DFT results

compound	symmetry	case	functional	remark	result
an isolated pair of neutral V and Ir atoms	-	lowest electronic state found, head-on collision, by centre-of-mass energy	scalar-relativistic Hartree-Fock	not checked against measurements	minimum approach distance at an energy of 300 eV 0.851 Å; minimum approach distance at an energy of 1000 eV 0.637 Å; minimum approach distance at an energy of 3000 eV 0.4568 Å
β-Si3N4	P63/m, hexagonal	N(i), lowest-energy configuration for each charge state	hybrid DFT (HSE06)	the supercell may bias an open shell's anisotropy; not checked against measurements	(0/-1) charge transition level above the VBM at -1.5% hydrostatic volume change 2.025 eV; (0/-1) charge transition level above the VBM at +1.5% hydrostatic volume change 2.221 eV; (0/-1) charge transition level above the VBM at -1% strain under uniaxial stress along [100], most favorable defect orientation 2.051 eV; (0/-1) charge transition level above the VBM at +1% strain under uniaxial stress along [100], most favorable defect orientation 2.129 eV
amorphous In-Zn-O with In:Zn = 1:3	-	O atom (bonded to 3 In and 1 Zn; 3.33 Å from the defect) at interstitial H (charge +1; as a hydroxyl; nearest metals Zn at 2.5 Å, Zn at 2.5 Å, Zn at 2.5 Å, Zn at 2.6 Å and Zn at 2.7 Å)	LAK on r2SCAN geometries	such values missed their lab check; a learned potential made the glass	nuclear quadrupole coupling constant C_Q of ¹⁷O -2.03 MHz
a-SiO2 with a surface OH coverage of 4.1 per nm²	-	HfCl4 adsorbed on a full inhibitor layer of benzotriazole (bound by benzotriazole + OH* → C6H4N3* + H2O; 2.1 per nm²), slab cell with a surface area of 1.45 nm²	transition-state theory on HSE06-D3(BJ)//r2SCAN+rVV10	not checked against measurements; one patch of a glass that a learned potential made; the slab has a lower form; with estimated vibrations	Arrhenius activation energy for molecular desorption (250 °C) 1.19 eV; log10(k_des/s⁻¹) for molecular desorption at 150 °C 3.1; log10(k_des/s⁻¹) for molecular desorption at 250 °C 5.9; log10(k_des/s⁻¹) for molecular desorption at 350 °C 7.7